Relaxed structures from a DFT study of the gas-phase protolysis ScCp2Cl + CH3CH2OH → Sc(CH3CH2O)Cp2 + HCl

They can include metastable forms and fragments. Learned potentials proposed many of the starting structures.

A free molecule (12 C, 15 H, 1 O and 1 Sc atoms, singlet), relaxed in ωB97X-D3(BJ):
29
pbc="F F F"
Sc 0.179 0.079 0.415
C -0.246 -0.274 -3.568
H -1.236 0.025 -3.187
H -0.393 -0.865 -4.487
H 0.309 0.642 -3.826
C 0.512 -1.074 -2.514
H 1.488 -1.394 -2.928
H -0.05 -2.004 -2.284
O 0.72 -0.324 -1.357
C -1.836 -1.266 -0.042
H -2.194 -1.324 -1.07
C -2.203 -0.283 0.917
H -2.914 0.531 0.762
C -1.503 -0.56 2.116
H -1.566 0.014 3.04
C -0.678 -1.688 1.892
H -0.008 -2.147 2.621
C -0.894 -2.131 0.558
H -0.399 -2.972 0.073
C 0.81 2.457 0.482
H 0.369 3.132 -0.254
C 2.015 1.735 0.323
H 2.636 1.718 -0.572
C 2.217 0.959 1.49
H 3.054 0.284 1.672
C 1.151 1.231 2.39
H 1.021 0.792 3.379
C 0.279 2.153 1.766
H -0.64 2.556 2.192

The reactants' complex (12 C, 1 Cl, 16 H, 1 O and 1 Sc atoms, singlet), relaxed in ωB97X-D3(BJ):
31
pbc="F F F"
Sc -0.771 -0.337 0.142
C -0.449 -2.66 -0.616
H -0.89 -2.936 -1.573
C -1.103 -2.711 0.642
H -2.126 -3.047 0.814
C -0.21 -2.215 1.62
H -0.414 -2.122 2.686
C 0.992 -1.839 0.966
H 1.879 -1.42 1.442
C 0.844 -2.131 -0.413
H 1.584 -1.945 -1.191
C 0.101 1.777 1.095
H 1.07 2.165 0.778
C -1.158 2.083 0.512
H -1.336 2.719 -0.355
C -2.153 1.396 1.241
H -3.218 1.393 1.014
C -1.514 0.651 2.262
H -2.01 0.009 2.991
C -0.12 0.902 2.18
H 0.646 0.482 2.831
Cl -2.682 -0.402 -1.379
C 2.439 1.036 -1.715
H 3.159 1.845 -1.915
H 2.768 0.135 -2.254
H 2.457 0.818 -0.636
C 1.051 1.452 -2.157
H 0.742 2.392 -1.67
H 1.018 1.605 -3.248
O 0.129 0.408 -1.815
H -0.722 0.497 -2.279
